DFT results

rVV10 predicts that triclinic CH3N3O2S [P-1] (at p = 1 GPa) (remark: without LO-TO splitting) has a highest phonon wavenumber at q = 0 (without LO–TO splitting) of 3101 cm⁻¹.
HSE predicts that orthorhombic NbIrSi [Pnma] has an incompressibility of 273 GPa.
GGA-PBEsol predicts that hexagonal WNi3 [P63/mmc] has a min. optical phonon freq. at Γ (imag. as negative) of 99.27 cm⁻¹, a R(589 nm) of 65.51 %, an extinction coefficient κ (λ = 589 nm) of 4.677, an optical constant n at 193 nm of 1.079 and an extinction coefficient κ (λ = 193 nm) of 2.257.
r2SCAN+D3(BJ) gives triclinic C10H12Br2CuN4O2 [P-1] (at p = 4 GPa) a calculated VBM–CBM gap of 0.8 eV.
HSE06+D3(BJ) predicts that rhombohedral TiSn2Te6 [R-3] has a calculated VBM–CBM gap of 0.0 eV.
r²SCAN gives orthorhombic Mn5Fe6Si [Immm] an electronic DOS in a window of about ±0.4 eV centered on the Fermi energy of 1.028 states/eV per atom, a spin polarisation in the vicinity of the Fermi level of 13.71 % and a largest local spin magnetic moment μ_spin of 2.398 μB.
r2SCAN+SOC gives orthorhombic Zr4Ti2NbBi [Amm2] an electronic DOS in a window of about ±0.2 eV centered on the Fermi energy of 1.043 states/eV per atom.
MS-B86bl gives tetragonal LaAu4Zn3 [P4/mmm] an electronic DOS in a window of about ±0.2 eV centered on the Fermi energy of 0.469 states/eV per atom.